Crystal  Space group  Theory  net magnetic moment μ [μ_B/atom]
TlNa5O4  Pbca  DFT (r2SCAN)  0.0
NbSb31O48  P1  r2SCANh  0.0
Zr5BSb3  P6_3/mcm  DFT (r2SCAN)  0.0
Sr2P7Br  P2_13  DFT (r2SCAN)  0.0
BeZnMg2Te4  Pmn2_1  r2SCAN+rVV10  0.0
AuCs2H2  Cmce  r2SCAN+rVV10  0.0
GaNi2Ba2P  Cmc2_1  DFT (r2SCAN)  0.0
BiScSn6O16  C2/m  DFT (r2SCAN)  0.0